When a Ga atom (neighbours O at 1.88, 1.95, 1.97 and 2.03 Å; H at 1.58 Å; nearest metal Ga at 2.99 Å; 1.58 Å from the defect) at an O vacancy holding two H (charge 0; as two H on metals; the missing O was bonded to 1 In, 2 Ga and 1 Zn; nearest metals Ga at 2.0 Å, Ga at 2.2 Å, In at 2.3 Å, Zn at 2.8 Å and Ga at 3.4 Å) in amorphous InGaZnO_x (In/Ga/Zn molar ratio 2/3/1) is calculated with r2SCAN meta-GGA (remark: such values missed their lab check; a learned potential made the glass; the sign means little, as η is near 1), the NQCC C_Q for Ga-71 is -29.3 MHz and the EFG asymmetry parameter η is 1.

When a Ga atom (bonded to 4 O; 3.59 Å from the defect) at interstitial H (charge -1; as H on metal; nearest metals Ga at 1.6 Å, Ga at 2.3 Å, Ga at 2.6 Å, Ga at 3.0 Å and Ga at 3.2 Å) in gallium zinc oxide (amorphous, 5 Ga per 1 Zn) is calculated with r2SCAN meta-GGA (remark: such values missed their lab check; a learned potential made the glass; usually not the lowest form at this charge), the NQCC C_Q for Ga-71 is -33.7 MHz and the EFG asymmetry parameter η is 0.19.

We ran LAK on r²SCAN geometries on a Ga atom (bonded to 5 O; 3.87 Å from the defect) at an O vacancy holding one H (charge +1; as H on metal; the missing O was bonded to 3 Ga; nearest metals Ga at 1.6 Å, Ga at 2.8 Å, Ga at 2.9 Å, In at 3.1 Å and Ga at 3.5 Å) in indium gallium oxide (amorphous, 1 In per 2 Ga) (remark: such values missed their lab check; a learned potential made the glass) and found that its NQCC C_Q for Ga-71 is 11.9 MHz.

When a Ga atom (bonded to 4 O; 3.17 Å from the defect) at an O vacancy (charge +2; the missing O was bonded to 2 In and 2 Ga; nearest metals Ga at 2.0 Å, Ga at 2.1 Å, In at 2.4 Å, In at 2.5 Å and Ga at 3.2 Å) in amorphous In-Ga oxide (In:Ga = 1:1) is calculated with HSE06 on r²SCAN geometries (remark: such values missed their lab check; a learned potential made the glass), the NQCC C_Q for Ga-71 is 13.1 MHz.

When a Ga atom (bonded to 5 O at 1.86 to 2.05 Å) in amorphous InGaZnO_x (In/Ga/Zn molar ratio 3/2/1) (pristine structure from quench run 7) is calculated with HSE06 on r²SCAN geometries (remark: such values missed their lab check; a learned potential made the glass; the sign means little, as η is near 1), the NQCC C_Q for Ga-71 is -13.8 MHz.

We ran r2SCAN meta-GGA on a Ga atom (neighbours O at 1.86, 1.87, 1.88, 2.09 and 2.15 Å; nearest metal Zn at 2.90 Å; 2.61 Å from the defect) at interstitial H (charge +1; as a hydroxyl; nearest metals Ga at 2.4 Å, Zn at 2.6 Å, Zn at 2.6 Å, Ga at 2.6 Å and Zn at 2.7 Å) in gallium zinc oxide (amorphous, 1 Ga per 1 Zn) (remark: such values missed their lab check; a learned potential made the glass) and found that its NQCC C_Q for Ga-71 is 19.9 MHz and its EFG asymmetry parameter η is 0.14.

When a Ga atom (bonded to 4 O; 3.73 Å from the defect) at interstitial H (charge +1; as a hydroxyl; nearest metals Ga at 2.5 Å, Zn at 2.6 Å, Zn at 2.7 Å, Ga at 2.8 Å and Zn at 3.0 Å) in gallium zinc oxide (amorphous, 1 Ga per 2 Zn) is calculated with r2SCAN meta-GGA (remark: such values missed their lab check; a learned potential made the glass; includes a lasting rearrangement of the glass), the NQCC C_Q for Ga-71 is -9.5 MHz and the EFG asymmetry parameter η is 0.18.

When a Ga atom (bonded to 5 O at 1.87 to 2.01 Å) in amorphous In-Ga-Zn oxide (In:Ga:Zn = 1:4:1) (defect-free, quenched sample 5) is calculated with r2SCAN meta-GGA (remark: such values missed their lab check; a learned potential made the glass), the NQCC C_Q for Ga-71 is -13.7 MHz and the EFG asymmetry parameter η is 0.84.